Calculated properties

Calculations on tetragonal Bi2 Mn2 Ni1 (P-4m2) with r2SCAN yield a calculated density of 9.16 g cm⁻³, a cohesive energy Ec of 3.18 eV/atom and a DOS at EF of 0.315 per eV per atom.
Calculations on orthorhombic Ba1 Hg1 Sb2 Zn1 (Pnma) with r2SCAN yield a calculated density of 7.18 g cm⁻³, an E_hull (compound itself excluded from the hull) of 12 meV atom⁻¹, a cohesive energy Ec of 2.41 eV/atom and a DOS at EF of 0.014 per eV per atom.
Calculations on GeS2 (P42/nmc) with r²SCAN+rVV10 yield a calculated density of 3.42 g cm⁻³, an E_hull (compound itself excluded from the hull) of 26 meV atom⁻¹ and a cohesive energy Ec of 3.78 eV/atom. As measured, GeS2 (phase not stated) has a density of 2.942 g/cm³ and a cohesive energy of 3.63 eV per atom (heats of formation).
Calculations on monoclinic O7 Sr1 Ta2 Tl2 (C2/m) with r²SCAN+rVV10 yield a calculated density of 9.06 g cm⁻³, an E_hull (compound itself excluded from the hull) of -16 meV atom⁻¹ and a cohesive energy Ec of 6.31 eV/atom.
With r2SCAN, we obtain for tetragonal Co1 La1 Ru1 Si2 (I-4m2) a calculated density of 6.94 g cm⁻³, an E_hull (compound itself excluded from the hull) of 13 meV atom⁻¹, a cohesive energy Ec of 5.64 eV/atom and a DOS at EF of 0.56 per eV per atom.
With r2SCAN, we obtain for L12 Fe3Ge a calculated density of 8.11 g cm⁻³, an E_hull (compound itself excluded from the hull) of -27 meV atom⁻¹, a cohesive energy Ec of 4.54 eV/atom and a DOS at EF of 0.35 per eV per atom.
With r²SCAN+rVV10, we obtain for tetragonal Na2 O7 Sr1 Ta2 (I4/mmm) a calculated density of 6.46 g cm⁻³, an E_hull (compound itself excluded from the hull) of 26 meV atom⁻¹ and a cohesive energy Ec of 6.39 eV/atom.
Calculations on tetragonal Al2 Au2 K1 (I4/mmm) (spin-restricted) with r2SCAN yield a calculated density of 7.35 g cm⁻³, a cohesive energy Ec of 3.33 eV/atom and a DOS at EF of 0.45 per eV per atom.